## InGa2Sb3 (space group Cc, No. 9)
r2SCAN with independent particles and HSE06's gap, at long wavelengths results
Δn(ω→0) in the IPA: 0.007
zero-frequency IPA refractive index n(0): 3.62

## Mo2BC (space group Cmcm, No. 63)
isotropic Eliashberg theory in r2SCAN results
r2SCAN-based critical temperature within the isotropic Migdal–Eliashberg formalism: 9.1 K
experiment: superconducting temperature = 5.4 K

## Sr3Y2Ge3O12 (space group Ia-3d)
r²SCAN results
average volume per atom: 14.1 Å^3/atom

## Ta8B11 (space group Imm2, No. 44)
r²SCAN results
modulus of rigidity (G): 230 GPa
E-modulus: 551 GPa